Computed values

1. ordered Ga₀.₂Al₀.₈Sb (Imm2), under biaxial strain of -2.25% in the (010) plane: DFT (PBEsol) unit-cell parameter a 4.262 Å, unit-cell edge length b 22.12 Å, cell length c 6.012 Å, mass per unit volume 4.608 g/cm^3, mean nearest-neighbour distance 2.630 Å, distance from aluminum to the closest atom in its first coordination shell 2.632 Å
2. Co₂Si (P6₃/mmc), at a pressure of 4 GPa: DFT (PBEsol) unit-cell parameter a 3.829 Å, cell length c 4.798 Å, mass per unit volume 7.956 g/cm^3, mean nearest-neighbour distance 2.274 Å, distance from cobalt to the closest atom in its first coordination shell 2.211 Å, d_max from Co to its first coordination shell 2.515 Å [experiment: Co2Si (Pnma) at ambient pressure: density = 7.28 g/cm³ (273 K)]
3. ordered Hf₀.₅Zr₀.₅W₂ (F4̄3m): DFT (PBEsol) unit-cell parameter a 7.563 Å, mass per unit volume 15.43 g/cm^3, mean nearest-neighbour distance 2.828 Å
4. Ge₃Sn₂C₃ (P3m1): rev-vdW-DF2 unit-cell parameter a 2.997 Å, cell length c 16.75 Å, mass per unit volume 6.262 g/cm^3, mean nearest-neighbour distance 2.058 Å, distance from tin to the closest atom in its first coordination shell 2.218 Å, d_max from Sn to its first coordination shell 2.997 Å
5. gamma-TiCu (P4/nmm): DFT (PBEsol) unit-cell parameter a 3.077 Å, cell length c 5.843 Å, mass per unit volume 6.690 g/cm^3, mean nearest-neighbour distance 2.566 Å, distance from titanium to the closest atom in its first coordination shell 2.606 Å, d_max from Ti to its first coordination shell 3.127 Å [experiment: a = 3.11 Å (TiCu type (B11), Ti-rich side); TiCu (amorphous): density = 6.25 g/cm³]
6. Zn3S2Se (C222), -2.4% uniaxial strain along [010]: DFT (PBE) unit-cell parameter a 3.859 Å, unit-cell edge length b 6.600 Å, cell length c 8.932 Å, mass per unit volume 4.952 g/cm^3, mean nearest-neighbour distance 2.414 Å, distance from sulfur to the closest atom in its first coordination shell 2.399 Å
7. tetragonal TlS (I4/mcm): DFT (r2SCAN) unit-cell parameter a 7.874 Å, cell length c 6.898 Å, mass per unit volume 7.344 g/cm^3, mean nearest-neighbour distance 2.778 Å, distance from thallium to the closest atom in its first coordination shell 2.574 Å, d_max from Tl to its first coordination shell 3.449 Å [experiment: a = 7.77, c = 6.79 Å (TlSe type, polycrystal, X-ray diffraction), density = 7.61 g/cm³ (tetragonal)]
8. Hf₅C₂N₃ (C2/m), under biaxial strain of -4.5% in the (001) plane: DFT (PBE) unit-cell parameter a 10.27 Å, unit-cell edge length b 3.096 Å, cell length c 8.078 Å, mass per unit volume 14.13 g/cm^3, mean nearest-neighbour distance 2.207 Å, distance from carbon to the closest atom in its first coordination shell 2.203 Å
9. CuAl2-type CrSb2 (I4/mcm), spins ferromagnetic: DFT (PBE) unit-cell parameter a 6.533 Å, cell length c 5.757 Å, mass per unit volume 7.989 g/cm^3, mean nearest-neighbour distance 2.847 Å [experiment: CrSb2 (loellingite, Pnnm): density = 7.24 g/cm³]
10. BaZrNi₈Sn₂ (Cmmm): DFT (PBE) unit-cell parameter a 5.110 Å, unit-cell edge length b 8.957 Å, cell length c 8.316 Å, mass per unit volume 8.162 g/cm^3, mean nearest-neighbour distance 2.548 Å, distance from zirconium to the closest atom in its first coordination shell 2.755 Å
11. K₄Ni₇Si₂ (R3̄m): DFT (PBE) unit-cell parameter a 5.583 Å, cell length c 27.42 Å
12. Nb₅MoN₆ (P6̄m2), under biaxial strain of -0.8% in the (0001) plane: DFT (PBEsol) unit-cell parameter a 2.902 Å, cell length c 17.10 Å, mass per unit volume 8.581 g/cm^3, mean nearest-neighbour distance 2.193 Å, distance from nitrogen to the closest atom in its first coordination shell 2.168 Å, d_max from N to its first coordination shell 2.210 Å
13. ScGaB2N4 (P-42m): DFT (PBEsol) unit-cell parameter a 3.999 Å, cell length c 4.457 Å, mass per unit volume 4.481 g/cm^3, mean nearest-neighbour distance 1.729 Å, distance from nitrogen to the closest atom in its first coordination shell 1.646 Å, d_max from N to its first coordination shell 1.646 Å
14. ordered W₀.₅Mo₀.₅Se₂ (P6̄m2): r²SCAN+D3(BJ) unit-cell parameter a 3.301 Å, cell length c 13.04 Å, mass per unit volume 8.041 g/cm^3, mean nearest-neighbour distance 2.528 Å, distance from tungsten to the closest atom in its first coordination shell 2.531 Å, d_max from W to its first coordination shell 2.531 Å
15. Pr3CoGa8Sn2 (Pmmm): DFT (PBE) unit-cell parameter a 4.334 Å, unit-cell edge length b 4.418 Å, cell length c 15.82 Å
16. La₂Ru₃Fe₃Si₄ (P2/m): DFT (PBEsol) unit-cell parameter a 5.280 Å, unit-cell edge length b 7.211 Å, cell length c 5.434 Å, mass per unit volume 7.766 g/cm^3, mean nearest-neighbour distance 2.480 Å, ∠(a, c) of the conventional cell 117.2 deg
17. WMoS₂Se₂ (P6̄m2): PBE+D3(BJ) unit-cell parameter a 3.214 Å, cell length c 12.42 Å, mass per unit volume 7.502 g/cm^3, mean nearest-neighbour distance 2.469 Å, distance from selenium to the closest atom in its first coordination shell 2.523 Å, d_max from Se to its first coordination shell 2.523 Å
18. WMoS4, sheet, +1.5% uniaxial strain in its plane, at right angles to a shortest lattice vector: DFT (PBEsol) unit-cell parameter a 3.134 Å, unit-cell edge length b 5.528 Å, mean nearest-neighbour distance 2.395 Å, vertical distance between the top and bottom atoms 3.112 Å, distance from tungsten to the closest atom in its first coordination shell 2.397 Å, d_max from W to its first coordination shell 2.403 Å
19. AuBiSe2 (P3m1), at 4 GPa: DFT (PBEsol) unit-cell parameter a 4.154 Å, cell length c 6.834 Å, mass per unit volume 9.169 g/cm^3, mean nearest-neighbour distance 2.684 Å, distance from bismuth to the closest atom in its first coordination shell 2.844 Å, d_max from Bi to its first coordination shell 2.906 Å
20. IrCo (R3̄m): DFT (PBEsol) unit-cell parameter a 2.635 Å, cell length c 12.42 Å, mass per unit volume 16.76 g/cm^3, mean nearest-neighbour distance 2.568 Å, distance from iridium to the closest atom in its first coordination shell 2.568 Å, d_max from Ir to its first coordination shell 2.635 Å
21. SrTiO₃ (P4mm): DFT (r2SCAN) unit-cell parameter a 3.904 Å, cell length c 3.922 Å, mass per unit volume 5.098 g/cm^3, mean nearest-neighbour distance 2.079 Å [experiment: SrTiO3 (Pm-3m): density = 5.11 g/cm³ (theoretical full density)]
22. ordered GaP₀.₅As₀.₅ (P3m1): DFT (PBEsol) unit-cell parameter a 3.909 Å, cell length c 6.446 Å, mass per unit volume 4.777 g/cm^3, mean nearest-neighbour distance 2.381 Å
23. Na₃MoI₆ (Fm3̄m), at a pressure of 15 GPa: DFT (PBEsol) unit-cell parameter a 10.24 Å, mass per unit volume 5.734 g/cm^3, mean nearest-neighbour distance 2.764 Å, mean radius of the first coordination shell around the sodium site 3.410 Å
24. Be4CuZn (F-43m): DFT (PBE) unit-cell parameter a 6.097 Å, mass per unit volume 4.835 g/cm^3, mean nearest-neighbour distance 2.274 Å
25. NaLaRu2O6 (Amm2): DFT (PBE) unit-cell parameter a 7.405 Å, unit-cell edge length b 3.231 Å, cell length c 9.992 Å, mass per unit volume 6.390 g/cm^3, mean nearest-neighbour distance 2.086 Å, distance from oxygen to the closest atom in its first coordination shell 1.870 Å
26. Ag2NiGeO4 (Pmm2), -1% biaxial strain in the (001) plane: DFT (PBEsol) unit-cell parameter a 2.818 Å, unit-cell edge length b 3.726 Å, cell length c 8.850 Å, mass per unit volume 7.347 g/cm^3, mean nearest-neighbour distance 2.004 Å, distance from oxygen to the closest atom in its first coordination shell 1.841 Å
27. Sr₂RuNbO₆ (I4/m): DFT (PBEsol) unit-cell parameter a 5.578 Å, cell length c 7.945 Å, mass per unit volume 6.250 g/cm^3, mean nearest-neighbour distance 2.111 Å, distance from strontium to the closest atom in its first coordination shell 2.643 Å, d_max from Sr to its first coordination shell 2.965 Å
28. TaMoN2 (C2/m), -1.6% uniaxial strain along [010]: DFT (PBE) unit-cell parameter a 12.63 Å, unit-cell edge length b 2.863 Å, cell length c 7.684 Å, mass per unit volume 12.12 g/cm^3, mean nearest-neighbour distance 2.190 Å, distance from tantalum to the closest atom in its first coordination shell 2.180 Å
29. BaAl₂SnO₆ (R32), at a pressure of 2.5 GPa: DFT (PBEsol) unit-cell parameter a 5.329 Å, cell length c 13.29 Å, mass per unit volume 6.185 g/cm^3, mean nearest-neighbour distance 1.994 Å, distance from oxygen to the closest atom in its first coordination shell 1.848 Å, d_max from O to its first coordination shell 2.058 Å
30. FeCoNi (Imm2): DFT (PBEsol) unit-cell parameter a 2.442 Å, unit-cell edge length b 3.514 Å, cell length c 7.451 Å, mass per unit volume 9.010 g/cm^3, mean nearest-neighbour distance 2.442 Å, distance from cobalt to the closest atom in its first coordination shell 2.442 Å
31. reidite (ZrSiO₄): DFT (PBEsol) unit-cell parameter a 4.739 Å, cell length c 10.46 Å, mass per unit volume 5.181 g/cm^3, mean nearest-neighbour distance 1.740 Å, distance from oxygen to the closest atom in its first coordination shell 1.660 Å, d_max from O to its first coordination shell 1.660 Å [experiment: a = 4.73, c = 10.48 Å (scheelite-type, high-pressure phase), density = 5.19 g/cm³ (scheelite type)]
32. TaGaAs (C2): DFT (PBEsol) unit-cell parameter a 4.940 Å, unit-cell edge length b 8.608 Å, cell length c 6.757 Å, mass per unit volume 11.29 g/cm^3, mean nearest-neighbour distance 2.615 Å, ∠(a, c) of the conventional cell 91.53 deg